First-principles data

At the transition-state theory on HSE06-D3(BJ)//r2SCAN+rVV10 level, the reaction O-H* + Ru(tmm)(CO)3 → O-Ru(CO)3(tmm·H)* (Ru(tmm)(CO)3 = tricarbonyl(trimethylenemethane)ruthenium) at a full inhibitor layer of bis(dimethylamino)dimethylsilane (bound by SiMe2(NMe2)2 + H* → SiC4H12N* + C2H7N; 0.7 per nm²) on model SiOCH: methylated a-SiO₂, 2.8 Si-CH₃ nm⁻², 1.4 OH nm⁻² (1.45 nm² cell, gas at 10 Pa) (remark: not checked against measurements; one patch of a glass that a learned potential made; the slab may have a lower form; with estimated vibrations) shows a log10 of the rate constant of the reaction from the adsorbed state in s⁻¹ (250 °C) of -6.0. According to transition-state theory on optB88-vdW//r2SCAN+rVV10, the reaction [C2H3O2]* + Hf(NMe2)4 → NMe2* + [C2H3O2]Hf(NMe2)3 (Hf(NMe2)4 = tetrakis(dimethylamido)hafnium) at a full inhibitor layer of acetic acid (bound by AcOH + NH2* → C2H3O2* + NH3; 4.3 per nm²) on amorphous Si3N4 with 4.3 NH2 and 4.3 NH per nm² (1.16 nm² cell, gas at 10 Pa) (remark: not checked against measurements; an unconfirmed saddle; its edge-sharing tetrahedra may be unusually reactive; one patch of a glass that a learned potential made; the slab has a lower form; with estimated vibrations) has a log10 of the rate constant of the reaction from the adsorbed state in s⁻¹ (250 °C) of -8.4.